DFT results

MnIn3Cl5 (manganese indium chloride) (I4/mcm, No. 140) / r²SCAN+U+rVV10 shifted to the HSE06 gap / computed energy difference ΔE (absorption onset minus band gap) 0.01 eV / optical absorption edge at 10 μm⁻¹ (direct transitions only) 3.52 eV / α at 589 nm (direct transitions only) 0.00 per μm / maximum theoretical PV efficiency for a 0.5-micrometer-thick absorber (direct absorption only) 11.8 %
CaMgPd2Si2 (P-3m1) / DFT (r2SCAN) / stiffness matrix element C11 184 GPa / stiffness matrix element C12 75.2 GPa / stiffness matrix element C13 45.5 GPa / stiffness matrix element C33 115 GPa / stiffness matrix element C44 30.9 GPa / stiffness matrix element C14 12.2 GPa
MnC6H2O4N2·2H2O (P-1, No. 2) / r²SCAN+rVV10 / formation energy from the elements -0.75 eV atom⁻¹
K2ZnGeBr6 (R3) / r²SCAN+rVV10 shifted to the HSE06 gap / n(E ⊥ c) at 589 nm 1.95 / index of refraction for c-polarized light (589 nm) 1.87
Sr2PdZn2P3 (strontium palladium zinc phosphide) (P6_3/mmc, No. 194) / DFT (r2SCAN) / volume-normalised absorption cross-section of a small spherical particle in water over 400–700 nm 7.9 μm²/μm³ / volume-normalised absorption cross-section of a small spherical particle in water over 700–1350 nm 7.8 μm²/μm³
NaRh2(P2O7)2 (P-1, No. 2) / DFT (r2SCAN) / average QTAIM atomic volume of Na 9.8 Å^3 / average QTAIM atomic volume of Rh 11.1 Å^3 / average QTAIM atomic volume of P 2.8 Å^3 / average QTAIM atomic volume of O 14.6 Å^3
GdInI6 (gadolinium indium iodide) (C2, No. 5) / r²SCAN+rVV10 / in-plane electron mass 1.3 m_e / electron density-of-states effective mass 1.5 m_e / 300 K effective density of conduction-band states NC 4.8e+19 cm^-3 / energy separation to the next conduction band of the same spin 0.57 eV / separation between Ec↑ and Ec↓ 0.07 eV / hole effective mass mh* 1.4 m_e
Aurivillius-phase barium bismuth niobate / DFT (r2SCAN) / occupation n_5p per Ba atom 5.9 / Ba 5p-band center vs. VBM (occupied states) -10.07 eV / occupation n_6s per Bi atom 1.8 / Bi 6s-band center vs. VBM (occupied states) -9.00 eV / occupation n_6p per Bi atom 1.3 / Bi 6p-band center vs. VBM (occupied states) -3.89 eV
intermetallic LaRu2Ga5 (Immm, No. 71) / DFT (r2SCAN) / volume-normalised absorption cross-section of a small spherical particle in water over 400–700 nm 19 μm²/μm³ / volume-normalised absorption cross-section of a small spherical particle in water over 700–1350 nm 5.8 μm²/μm³
C9H12N2O7S (P-1, No. 2) / hybrid DFT (HSE06) / computed direct band gap 4.07 eV / computed Eg^SOC 4.05 eV
Na2BaNpCl8 (sodium barium neptunium chloride) (P2/m, No. 10) / r²SCAN+U / magnetic polarization J 0.094 T
CsVO2(SeO3) (P21) / DFT (r2SCAN) / stiffness matrix element C11 34.0 GPa / stiffness matrix element C12 17.8 GPa / stiffness matrix element C13 18.5 GPa / stiffness matrix element C22 49.9 GPa / stiffness matrix element C23 29.1 GPa / stiffness matrix element C33 47.0 GPa